[r2SCAN meta-GGA] fluorite ThO2, ε_biax = -2% in the (001) plane (remark: doubtful): reciprocal of the direction-averaged inverse hole effective mass = 1.207 m_0
[WC] 1:2 ordered perovskite Ba3MgNb2O9, pressure: 7.5 GPa: reciprocal of the direction-averaged inverse hole effective mass = 1.169 m_0
[mBJ] LaScO3 (space group P2_1/m, no. 11), lattice fixed to that of LaYO3: reciprocal of the direction-averaged inverse hole effective mass = 2.401 m_0
[DFT (PBEsol)] CsCNS (space group Pnma, no. 62), ε_biax = +0.5% in the (001) plane (remark: doubtful): reciprocal of the direction-averaged inverse hole effective mass = 5.105 m_0